DFT results

## the reaction Ir(acac)* + H* → Ir* + Hacac* on Ir(211), Hacac: acetylacetone (enol), acac: acetylacetonate
optB88-vdW//rev-vdW-DF2 results
remark: this method puts whole depositions too far uphill
surface reaction energy ΔE, each adsorbate in its own cell: 0.43 eV

## gas-phase reaction Ir(thd)3 → Ir(thd)2 + thd, thd: 2,2,6,6-tetramethyl-3,5-heptanedionato
a collision-limit estimate on ωB97M(2)//PBE0-D3(BJ) results
remark: not checked against measurements
log10 of the upper-bound first-order rate constant (s⁻¹) in the high-pressure limit at 200 °C: -16.3
log10 of the upper-bound first-order rate constant (s⁻¹) in the high-pressure limit at 300 °C: -9.4
log10 of the upper-bound first-order rate constant (s⁻¹) in the high-pressure limit at 400 °C: -4.6

## dissociation of adsorbed CH₃OH into CH₃O* and H* on Si-terminated NiSi₂(111)
optB88-vdW//rev-vdW-DF2 results
remark: not checked against measurements
surface reaction energy ΔE, each adsorbate in its own cell: -1.22 eV

## PdGa5 [I4/mcm], r2SCAN structure
r²SCAN + Boltzmann transport with a constant mean free path results
remark: this method missed its lab check; the bands' parts of the mean Hall coefficient nearly cancel, so unequal scattering could change even its sign; so anisotropic that a polycrystal's value can lie far from the mean
ordinary R_H at 295 K (H ∥ a, low-field limit, negative if electron-like): 2.79 ×10⁻¹⁰ m³/C
R_H (ordinary, B → 0, B ∥ c, T = 295 K, negative if electron-like): 1.68 ×10⁻¹⁰ m³/C
ordinary ⟨R_H⟩ (295 K, B → 0, orientation average): 2.42 ×10⁻¹⁰ m³/C

## dissociation of adsorbed CH₃CH(CH₃)O into CH₃C(CH₃)O* and H* on Al-terminated Al₃Ti(110)
r²SCAN+rVV10//rev-vdW-DF2 results
remark: not checked against measurements
surface reaction energy ΔE, each adsorbate in its own cell: 1.06 eV

## surface reaction Rh(CH₂CHCH₂)(CO)₂* → Rh(CH₂CHCH)(CO)₂* + H* on the Si-terminated MnP-type RhSi(011) surface (axes b < a < c)
RPBE//rev-vdW-DF2 results
remark: a lower path, on which other bonds change too, may exist
forward barrier E_a,fwd, referenced to the adsorbed reactant: 1.22 eV
E_TS relative to the gas-phase reactant: 0.18 eV

## the gas-phase reaction MgCp(NHtBu) → MgCp + NHtBu
a collision-limit estimate on r²SCAN-D4//PBE0-D3(BJ) results
remark: not checked against measurements
log10 of the upper-bound first-order rate constant (s⁻¹) in the high-pressure limit at 200 °C: -14.3
log10 of the upper-bound first-order rate constant (s⁻¹) in the high-pressure limit at 300 °C: -8.5
log10 of the upper-bound first-order rate constant (s⁻¹) in the high-pressure limit at 400 °C: -4.4

## Cu2O(100) with 5.6 bridging OH per nm² (a model of copper's native oxide), carrying the product of RuCp2 → C10H9Ru* + H* (by C-H scission, and then H2O leaves to the gas, taking the surface's OH with it), H2 adsorbed, 1.43 nm² supercell
optB88-vdW//r²SCAN+rVV10 results
remark: not checked against measurements; the precursor's own reaction is doubtful
energy of molecular adsorption, with negative values meaning bound: -0.11 eV

## α-Al₂O₃, complex formed by a substitutional gallium impurity at the aluminum site and a substitutional carbon impurity at the oxygen site (Ga_Al–C_O), charge -2, atom: C with 1 Ga at 1.86 Å and 4 Al at 1.88 to 2.01 Å, part of the defect
PBEsol ΔSCF on r²SCAN geometries results
remark: such values missed their lab check; less sure, as charge may have moved towards the hole
C 1s core-level shift with respect to C_Al in the +1 charge state: -11.43 eV

## gaseous V(OMe)3, name: trimethoxovanadium
ωB97M-V without VV10//ωB97X-D3(BJ) results
remark: not checked against measurements
average static electronic dipole polarizability: 13.6 Å3

## FeS(g) + e⁻ → Fe(g) + S⁻(g)
B2GP-PLYP-D3(BJ)//ωB97X-D3(BJ) results
remark: not checked against measurements
thermochemical threshold at 0 K: 0.84 eV

## amorphous In-Ga-Zn oxide (In:Ga:Zn = 2:1:2), O atom (bonded to 1 In, 1 Ga and 2 Zn; to 1 Ga and 2 Zn without the defect; 2.80 Å from the defect) at interstitial H (charge -1; as a hydroxyl; nearest metals Zn at 2.4 Å, In at 2.5 Å, Zn at 2.7 Å, Zn at 2.7 Å and In at 2.9 Å)
HSE06 on r²SCAN geometries results
remark: such values missed their lab check; a learned potential made the glass; metals trap two of the electrons, and in HSE06 such forms are almost never as stable as charge +1; includes a lasting rearrangement of the glass; the sign means little, as η is near 1
NQCC C_Q for ¹⁷O: -2.94 MHz

## gas-phase reaction CH3C(NH)NH2 → CH3CN + NH3
transition-state theory on ωB97M-V//PBE0-D3(BJ) with Lindemann falloff results
remark: this method missed its lab check on main-group rates
log10 of the first-order rate constant in s⁻¹ at 300 °C under 100 Pa of N₂: -11.2

## gas-phase dissociative electron attachment e⁻ + GaMe2(Me-amd) → GaMe2⁻ + Me-amd, Me-amd: N,N'-dimethylacetamidinato
ωB97M-V//ωB97X-D3(BJ) results
remark: not checked against measurements
thermochemical threshold at 0 K: 3.17 eV

## cubic ZnTe [F-43m], intrinsic-type stacking fault on the (111) plane, free-hole density of 10×10²⁰ /cm³
DFT-r2SCAN results
expansion normal to the fault plane: 0.04 Å

## gaseous PH, name: phosphorus monohydride
PBE0-D3(BJ)//ωB97X-D3(BJ) results
remark: not checked against measurements
ionization energy without geometry relaxation: 10.25 eV
AIE: 10.25 eV
E(neutral) − E(anion) with both at the neutral equilibrium geometry: 0.95 eV
adiabatic electron affinity EA_ad: 0.96 eV
negative-ion vertical detachment energy: 0.95 eV

## a 2-atom Rh cluster on TiN(111), with a full layer of O in the places of the next N, and H on one O in three, unreacted with the surface
RPBE results
remark: the same calculation in r2SCAN+rVV10 missed its lab check; rests on an intact structure that is metastable against reacting with the surface; an idealized termination
energy of the heaped or upright form less the flat-lying form: 0.07 eV

## bare W(110) surface, reaction CH3O3S* → CH3O2S* + O* at a full inhibitor layer of methanesulfonic acid (bound by MeSO3H → CH3SO3* + ½ H2; 6.1 per nm²), 1.48 nm² supercell
r²SCAN+rVV10 results
Bader charge on the reacting W atom in the transition state: 0.34 e
Bader charge on the reacting S atom in the transition state: 2.38 e
Bader charge on the reacting O atom in the transition state: -0.92 e

## non-crystalline In–Ga–Zn oxide with [In]:[Ga]:[Zn] = 3:1:1, In atom (bonded to 5 O; to 6 O without the defect; 3.09 Å from the defect) at interstitial H (charge +1; as a hydroxyl; nearest metals In at 2.5 Å, In at 2.8 Å, In at 2.9 Å, In at 3.1 Å and In at 3.1 Å)
DFT-r2SCAN results
remark: not checked against measurements; a learned potential made the glass; without the cell's charged background, about 0.2 eV higher per unit of positive charge; with the core hole its sign may differ
initial-state indium 1s core-electron binding energy minus its mean value in the film without defects: 0.38 eV
defect-induced initial-state shift in the In 1s binding energy of the same atom: 0.30 eV

## formation of C3H5⁻ (allyl anion) and neutral Co by DEA to gaseous Co(allyl)
CCSD(T)//ωB97X-D3(BJ) results
remark: not checked against measurements
thermochemical threshold at 0 K: 1.69 eV

## amorphous Ga-Zn-O with Ga:Zn = 1:1, Ga atom (neighbours O at 1.88, 1.88, 1.88 and 1.89 Å; nearest metal Ga at 3.12 Å), quenched structure 1, no defects
DFT-r2SCAN results
remark: not checked against measurements; a learned potential made the glass
initial-state gallium 1s core-electron binding energy minus its mean value in the film without defects: 0.32 eV

## Si-terminated IrSi(011) slab (axes b < a < c) carrying adsorbed Ir(CH₂CHCH₂)₃
rev-vdW-DF2 results
remark: this method missed its lab check
energy of adsorption (negative = exothermic): -2.29 eV
formation energy (reference species: Ir(s), CH₄(g), H₂(g)): 8.47 eV

## initially unpassivated, dimerized silicon (100) in the buckled p(2×2) structure, after adsorbing 16.9 fluorine atoms per nm², removal of one surface atom as SiF4(g), 1.18 nm² surface cell
HSE06//r²SCAN+rVV10 results
remark: not checked against measurements; a rebuilt layer, which a real surface needn't reach; an upper bound
ΔE_removal at the most favorable site found, with any ligands drawn from the surface: 1.00 eV

## gas-phase reaction NbCl5(AsH3) → NbCl5 + AsH3
CCSD(T)//PBE0-D3(BJ) results
remark: not checked against measurements
bond dissociation energy at 298 K (as an enthalpy): 43.4 kJ mol⁻¹